We ran PBEsol on the (001) Al$_{2}$CoRu$_{2}$ surface (space group I4/mmm, tetragonal) (14.0-Å-thick slab) and found that its work function is 3.3 eV.
We ran HSE12s on a neutral B interstitial in TiIr2Ga (space group I4/mmm) (32-atom cell) and found that its density of states within about 0.4 eV of the Fermi level is 0.199 states/eV per atom.
We ran SevenNet-l3i5 (machine-learned potential) on TiMn$_{2}$S$_{4}$ (space group C2/m, monoclinic) and found that its bulk modulus is 67 GPa.
We ran r2SCAN+D3(BJ)-ATM on a neutral Mg vacancy (site 1 of 2) in In$_{5}$AgMg$_{4}$ (space group P4/mmm, tetragonal) (40 atoms per supercell) and found that its density of states within about 0.4 eV of the Fermi level is 0.373 states/eV per atom.